Simulation summary

With RPBE on rescaled PBEsol geometries, we obtain for Ni(553) surface [Fm-3m] (non-reconstructed, misoriented from the (111) plane) (remark: not checked against measurements) an E_vac − EF of 4.59 eV. Experiment gives Ni (Fm-3m) a work function of 4.96 eV (average value).